free-standing TiO<sub>2</sub>(110) thin film (rutile, P42/mnm, 6 cation layers), 2×1 cell, bare, 2 Sm on Ti sites and 1 O vacancy per 38 Å² cell, dopants in the middle layers by r2SCAN on r2SCAN+rVV10 geometries (remark: not checked against measurements) -> solution energy (taking up bixbyite Sm2O3 and giving off rutile TiO2) 0.648 eV per Sm, absolute value of the change in the vacuum potential jump on dopant incorporation 0.46 eV
free-standing (-111) slab of monoclinic (P21/c) Hf<sub>0.5</sub>Zr<sub>0.5</sub>O<sub>2</sub> with 6 cation layers, alternating Hf and Zr planes, bare slab, 2 Sm replacing Hf plus 1 O vacancy per 44 Å² in-plane cell, dopants one cation layer below the surface by r2SCAN on r2SCAN+rVV10 geometries (remark: not checked against measurements; includes a move of the O vacancy to the surface) -> E<sub>sol</sub>, Sm from bixbyite Sm<sub>2</sub>O<sub>3</sub>, monoclinic HfO<sub>2</sub> given off 0.336 eV per Sm, doping-induced change in the vacuum level difference (dopant-side surface minus opposite surface) -0.24 eV
a free-standing (001) film of 6 cation layers cut from monoclinic (P21/c) HfO2, 2×1 cell, bare, doped with 2 Sm for Hf and 1 O vacancy per 53 Å² cell, dopants in the second cation layer by LDA on r2SCAN+rVV10 geometries (remark: not checked against measurements; includes a move of the O vacancy to the surface) -> E<sub>sol</sub>, Sm from bixbyite Sm<sub>2</sub>O<sub>3</sub>, monoclinic HfO<sub>2</sub> given off 0.286 eV per Sm, doping-induced change in the vacuum level difference (dopant-side surface minus opposite surface) -1.04 eV
substrate-free ZrO<sub>2</sub> film with a thickness of 6 cation layers, cut parallel to the (100) plane of the polar Pca21 crystal, 2 Sm_Zr (2nd cation layer) + 1 V_O per 1×2 cell, cell area 51 Å², clean slab, polar axis ∥ [001] by PBEsol on r2SCAN+rVV10 geometries (remark: not checked against measurements) -> E<sub>sol</sub>, Sm from bixbyite Sm<sub>2</sub>O<sub>3</sub>, monoclinic ZrO<sub>2</sub> given off 0.465 eV per Sm, doping-induced change in the vacuum level difference (dopant-side surface minus opposite surface) -0.40 eV